Simulation summary

Q: What does r2SCAN-D4/SMD//B3LYP-D4 give for the aqueous reaction of water with the SiO2 model cluster Si(OH)F2-OSiH3 that breaks the Si–O bond (2 further explicit waters, in pure water, associative path) (remark: this method missed its lab check; the change with temperature is unreliable)?
A: The per-bond log10 TST rate (rate in s⁻¹) in water alone at T = 80 °C is 4.2 and the per-bond log10 TST rate (rate in s⁻¹) in water alone at T = 160 °C is 4.3.

Task: estimate the r2SCAN-D4/SMD//B3LYP-D4 result for the aqueous oxidation of the Ge-Si bond of GeH(SiH3)2-SiH3 (a cluster model of SiGe) by H2O2 with HF (3 further explicit waters, etchant at 1 mol/L, its parts already together, multistep oxidation) (remark: this method missed its lab check; the change with temperature is unreliable; ωB97M-V's barriers for Ge and SiGe are far above those from measured etch rates).
Answer: log10(k_Eyring/s⁻¹) per bond at 80 °C with 1 mol/L pre-associated etchant -3.6